DD-RSH-CAM predicts that a tungsten-for-aluminum substitution in InAl₃P₄ (space group P4̄3m) (atomically ordered alloy) has a nearest-neighbour distance dNN of W (neighbour: P), charge -1 of 2.44 angstrom and a displacement of W from the lattice site in charge state -1 of 0.01 angstrom.